First-principles data

As2Se3 (space group C2/m, monoclinic), rhodium-on-arsenic substitution (RhAs), Wyckoff letter i, multiplicity 4, bonded to 6 Se, mean bond length 2.68 Å / hybrid DFT (HSE06) (remark: this charge state isn't settled) / Rh–Se nearest-neighbour bond length for charge 0 2.46 Å / Rh off-site displacement, q = 0 0.19 Å / Rh–Se nearest-neighbour bond length for charge -2 2.47 Å / Rh off-site displacement, q = -2 0.25 Å